First-principles data

Within collision-limit rate theory on PW6B95-D3(BJ)//ωB97X-D3(BJ), the gas-phase ligand exchange WH2Br3 + BH3 → WH3Br2 + BH2Br (remark: not checked against measurements; no saddle was found, and the real rate may be far lower; strong spin-orbit coupling is left out) is found to have a log10 of the upper-bound bimolecular rate constant in cm³/(molecule·s) at 100 °C (high-pressure limit) of -13.1, a log10 of the upper-bound bimolecular rate constant in cm³/(molecule·s) at 200 °C (high-pressure limit) of -12.1, a log10 of the upper-bound bimolecular rate constant in cm³/(molecule·s) at 300 °C (high-pressure limit) of -11.5 and a log10 of the upper-bound bimolecular rate constant in cm³/(molecule·s) at 400 °C (high-pressure limit) of -11.0.
Within collision-limit rate theory on PBE0-D3(BJ)//ωB97X-D3(BJ), the homogeneous gas reaction in which WOF4 and AlI3 swap ligands to yield WOF3I and AlFI2 (remark: not checked against measurements; no saddle was found, and the real rate may be far lower) is found to have a log10 of the upper-bound bimolecular rate constant in cm³/(molecule·s) at 100 °C (high-pressure limit) of -10.0, a log10 of the upper-bound bimolecular rate constant in cm³/(molecule·s) at 200 °C (high-pressure limit) of -9.8, a log10 of the upper-bound bimolecular rate constant in cm³/(molecule·s) at 300 °C (high-pressure limit) of -9.8 and a log10 of the upper-bound bimolecular rate constant in cm³/(molecule·s) at 400 °C (high-pressure limit) of -9.7.
Within collision-limit rate theory on ωB97M-V//ωB97X-D3(BJ), the homogeneous gas reaction in which Hf(CH3)I3 and Al(CH3)3 swap ligands to yield Hf(CH3)2I2 and Al(CH3)2I (remark: not checked against measurements; no saddle was found, and the real rate may be far lower) is found to have a log10 of the upper-bound bimolecular rate constant in cm³/(molecule·s) at 100 °C (high-pressure limit) of -11.2, a log10 of the upper-bound bimolecular rate constant in cm³/(molecule·s) at 200 °C (high-pressure limit) of -10.5, a log10 of the upper-bound bimolecular rate constant in cm³/(molecule·s) at 300 °C (high-pressure limit) of -10.2 and a log10 of the upper-bound bimolecular rate constant in cm³/(molecule·s) at 400 °C (high-pressure limit) of -9.9.
the homogeneous gas reaction in which ZrCl4 and In(CH3)3 swap ligands to yield Zr(CH3)Cl3 and In(CH3)2Cl was studied in collision-limit rate theory on ωB97M-V//ωB97X-D3(BJ) (remark: not checked against measurements; no saddle was found, and the real rate may be far lower), where its log10 of the upper-bound bimolecular rate constant in cm³/(molecule·s) at 100 °C (high-pressure limit) equals -12.1, its log10 of the upper-bound bimolecular rate constant in cm³/(molecule·s) at 200 °C (high-pressure limit) equals -11.4, its log10 of the upper-bound bimolecular rate constant in cm³/(molecule·s) at 300 °C (high-pressure limit) equals -10.9 and its log10 of the upper-bound bimolecular rate constant in cm³/(molecule·s) at 400 °C (high-pressure limit) equals -10.6.
Within collision theory for hard spheres 5 Å across, the homogeneous gas reaction in which Ta(CH3)3Cl2 and AlCl3 swap ligands to yield Ta(CH3)2Cl3 and Al(CH3)Cl2 (remark: not checked against measurements; no saddle was found, and the real rate may be far lower) is found to have a log10 of the upper-bound bimolecular rate constant in cm³/(molecule·s) at 100 °C (high-pressure limit) of -9.6, a log10 of the upper-bound bimolecular rate constant in cm³/(molecule·s) at 200 °C (high-pressure limit) of -9.6, a log10 of the upper-bound bimolecular rate constant in cm³/(molecule·s) at 300 °C (high-pressure limit) of -9.5 and a log10 of the upper-bound bimolecular rate constant in cm³/(molecule·s) at 400 °C (high-pressure limit) of -9.5.